Computed values

Q: What does RPBE on rescaled r2SCAN geometries give for an excess chlorine atom in a-TiN (for 50% equilibrium filling of the most stable site under ideal Cl2 gas, averaged over the simulated samples) (remark: not checked against measurements; the glass itself settled at a site, which makes this unsure; a most stable site has a host atom moved to another place, and a lower one may have been missed; a site's energy may be too low, if the glass itself settled; a learned potential made the glass)?
A: The common logarithm of the gas pressure p (bar) at 25 °C is -31.4, the common logarithm of the gas pressure p (bar) at 100 °C is -23.2 and the common logarithm of the gas pressure p (bar) at 400 °C is -8.8.

Q: What does DFT-r2SCAN give for an excess oxygen atom in a-ZrB2 (averaged over supercells, half-occupancy condition for the most stable site with an ideal triplet O2 gas) (remark: not checked against measurements; a most stable site has a host atom moved to another place, and a lower one may have been missed; a cell of the glass isn't fully settled; a learned potential made the glass)?
A: The common logarithm of the gas pressure p (bar) at 25 °C is -132.0, the common logarithm of the gas pressure p (bar) at 100 °C is -103.6 and the common logarithm of the gas pressure p (bar) at 400 °C is -53.2.

Q: What does PBEsol on rescaled r2SCAN geometries give for an excess fluorine atom in a-Ta36Si14N50 (for 50% equilibrium filling of the most stable site under ideal F2 gas, averaged over the simulated samples) (remark: not checked against measurements; a cell of the glass isn't fully settled; a most stable site has a host atom moved to another place, and a lower one may have been missed; a learned potential made the glass)?
A: The common logarithm of the gas pressure p (bar) at 25 °C is -119.8, the common logarithm of the gas pressure p (bar) at 100 °C is -93.9 and the common logarithm of the gas pressure p (bar) at 400 °C is -48.3.